## austenite (Fe)
PET-OMat-S (machine-learned potential) results
remark: not the ground state
G_Hill: 99.37 GPa
E_VRH: 227.1 GPa
elastic stiffness c11: 165.4 GPa
elastic stiffness c12: 76.09 GPa
elastic stiffness c44: 168.4 GPa
experiment: Young's modulus 120 GPa (austenite (fcc), 1185 K, dynamic technique), C11 154 GPa (fcc, 1428 K), C12 122 GPa (γ (fcc), single crystal, 1428 K, adiabatic, approximate), C44 77 GPa (γ (fcc), single crystal, 1428 K, adiabatic, approximate); Fe (Im-3m): shear modulus 82 GPa (polycrystal, electrolytic)

## MoW2Se9 (Cmmm, no. 65)
PET-OMAD-S (machine-learned potential) results
G_Hill: 24.56 GPa
E_VRH: 64.94 GPa
Poisson's ratio (Voigt–Reuss–Hill average): 0.322
longitudinal sound velocity v_l (polycrystalline): 4.253 km/s
S-wave velocity of the polycrystalline material: 2.179 km/s
θ_D^el: 230.3 K

## Ge2SeTe (P3m1)
PET-OMat-S (machine-learned potential) results
G_Hill: 20.16 GPa
E_VRH: 50.23 GPa
elastic stiffness c11: 75.86 GPa
elastic stiffness c12: 22.87 GPa
elastic stiffness c13: 22.04 GPa
elastic stiffness c33: 34.06 GPa

## NbP (P-6m2, no. 187)
PET-OMAD-S (machine-learned potential) results
G_Hill: 100.6 GPa
E_VRH: 253.3 GPa
elastic stiffness c11: 239.8 GPa
elastic stiffness c12: 107.5 GPa
elastic stiffness c13: 144.5 GPa
elastic stiffness c33: 355.5 GPa

## GaAl2Sb3 (I-4m2, no. 119)
PET-OMAD-S (machine-learned potential) results
G_Hill: 28.18 GPa
E_VRH: 70.59 GPa
elastic stiffness c11: 90.67 GPa
elastic stiffness c12: 16.72 GPa
elastic stiffness c13: 34.84 GPa
elastic stiffness c33: 73.39 GPa

## In3BP2As2 (Pmm2, no. 25)
DFT (PBEsol) results
G_Hill: 27.15 GPa
E_VRH: 72.09 GPa
Poisson's ratio (Voigt–Reuss–Hill average): 0.328
empirical-model Hv: 4.099 GPa
longitudinal sound velocity v_l (polycrystalline): 4.504 km/s
S-wave velocity of the polycrystalline material: 2.280 km/s

## IrCuNiAl3 (P4mm, no. 99)
PET-OMat-S (machine-learned potential) results
G_Hill: 76.40 GPa
E_VRH: 197.7 GPa
elastic stiffness c11: 239.5 GPa
elastic stiffness c12: 119.3 GPa
elastic stiffness c13: 131.9 GPa
elastic stiffness c33: 198.4 GPa

## TiRuO4 (P21/c)
MACE-MPA-0 (machine-learned potential) results
G_Hill: 97.75 GPa
E_VRH: 259.0 GPa
Poisson's ratio (Voigt–Reuss–Hill average): 0.325
longitudinal sound velocity v_l (polycrystalline): 7.990 km/s
S-wave velocity of the polycrystalline material: 4.071 km/s
θ_D^el: 630.6 K

## AuNi3 (R-3m, no. 166)
PET-OMat-S (machine-learned potential) results
G_Hill: 59.07 GPa
E_VRH: 159.7 GPa
elastic stiffness c11: 278.7 GPa
elastic stiffness c12: 157.9 GPa
elastic stiffness c13: 116.4 GPa
elastic stiffness c33: 276.3 GPa

## Ni4MgGe (P-6m2, no. 187)
PET-OMat-S (machine-learned potential) results
G_Hill: 38.45 GPa
E_VRH: 106.3 GPa
elastic stiffness c11: 239.9 GPa
elastic stiffness c12: 146.6 GPa
elastic stiffness c13: 69.27 GPa
elastic stiffness c33: 297.5 GPa

## Mg4Sn2SiGeO12 (R3)
rigid-ion Morse (force field) results
G_Hill: 99.93 GPa
E_VRH: 258.0 GPa
elastic stiffness c11: 353.5 GPa
elastic stiffness c12: 136.1 GPa
elastic stiffness c13: 131.8 GPa
elastic stiffness c33: 344.9 GPa

## Ga6N3AsP2 (P31m, no. 157)
PET-OMat-S (machine-learned potential) results
G_Hill: 51.71 GPa
E_VRH: 130.9 GPa
elastic stiffness c11: 160.2 GPa
elastic stiffness c12: 54.89 GPa
elastic stiffness c13: 47.97 GPa
elastic stiffness c33: 223.9 GPa

## IrNi3Ge4 (P21/m)
MACE-MPA-0 (machine-learned potential) results
G_Hill: 53.52 GPa
E_VRH: 141.3 GPa

## In2GaAl4Sb7 (Imm2, no. 44)
PET-OMAD-S (machine-learned potential) results
G_Hill: 24.89 GPa
E_VRH: 63.53 GPa
Poisson's ratio (Voigt–Reuss–Hill average): 0.276
empirical-model Hv: 3.759 GPa
longitudinal sound velocity v_l (polycrystalline): 4.051 km/s
S-wave velocity of the polycrystalline material: 2.253 km/s

## Ga3InN4 (I4/mmm, no. 139)
PET-OMAD-S (machine-learned potential) results
G_Hill: 120.8 GPa
E_VRH: 303.6 GPa
elastic stiffness c11: 301.2 GPa
elastic stiffness c12: 152.3 GPa
elastic stiffness c13: 157.3 GPa
elastic stiffness c33: 335.8 GPa

## trigonal Mg3As2
PET-OMat-S+D3(BJ) (machine-learned potential) results
G_Hill: 27.81 GPa
E_VRH: 72.12 GPa
elastic stiffness c11: 104.1 GPa
elastic stiffness c12: 46.81 GPa
elastic stiffness c13: 36.43 GPa
elastic stiffness c33: 88.33 GPa

## FeSbI (Pmn21, no. 31)
DFT (PBEsol) results
G_Hill: 61.76 GPa
E_VRH: 149.1 GPa
Poisson's ratio (Voigt–Reuss–Hill average): 0.207
longitudinal sound velocity v_l (polycrystalline): 4.586 km/s
S-wave velocity of the polycrystalline material: 2.787 km/s

## CoPt2Si6 (Immm, no. 71)
MACE-MPA-0 (machine-learned potential) results
G_Hill: 29.72 GPa
E_VRH: 83.62 GPa
Poisson's ratio (Voigt–Reuss–Hill average): 0.407
longitudinal sound velocity v_l (polycrystalline): 5.031 km/s
S-wave velocity of the polycrystalline material: 1.994 km/s
θ_D^el: 271.2 K

## Ga4Te2SeS (P3m1, no. 156)
SevenNet-0+D3(BJ) (machine-learned potential) results
G_Hill: 11.27 GPa
E_VRH: 29.47 GPa
elastic stiffness c11: 55.16 GPa
elastic stiffness c12: 25.57 GPa
elastic stiffness c13: 12.69 GPa
elastic stiffness c33: 31.66 GPa

## CoPt (Pm-3m)
EAM (force field) results
remark: doubtful: the cell is unstable against strain in DFT
G_Hill: 40.96 GPa
E_VRH: 116.1 GPa
elastic stiffness c11: 245.7 GPa
elastic stiffness c12: 226.7 GPa
elastic stiffness c44: 95.87 GPa
experiment: CoPt (phase not stated): Young's modulus 196.13 GPa (tempered after quenching, partly ordered)

## SnSiC2 (P3m1, no. 156)
MACE-MPA-0 (machine-learned potential) results
G_Hill: 82.47 GPa
E_VRH: 212.7 GPa
elastic stiffness c11: 282.2 GPa
elastic stiffness c12: 107.3 GPa
elastic stiffness c13: 95.00 GPa
elastic stiffness c33: 363.0 GPa

## Y3Sc4GaN8 (Pm)
PET-OMat-S (machine-learned potential) results
G_Hill: 92.09 GPa
E_VRH: 232.2 GPa
Poisson's ratio (Voigt–Reuss–Hill average): 0.261
longitudinal sound velocity v_l (polycrystalline): 7.428 km/s
S-wave velocity of the polycrystalline material: 4.227 km/s
θ_D^el: 600.3 K

## InAu2Sb3 (P3m1, no. 156)
PET-OMAD-S (machine-learned potential) results
G_Hill: 5.62 GPa
E_VRH: 16.33 GPa
elastic stiffness c11: 75.28 GPa
elastic stiffness c12: 59.72 GPa
elastic stiffness c13: 45.20 GPa
elastic stiffness c33: 64.83 GPa

## fluorite-type NiSi2
PET-MAD-S 1.6 (machine-learned potential) results
G_Hill: 85.74 GPa
E_VRH: 219.6 GPa
elastic stiffness c11: 262.4 GPa
elastic stiffness c12: 119.2 GPa
elastic stiffness c44: 96.72 GPa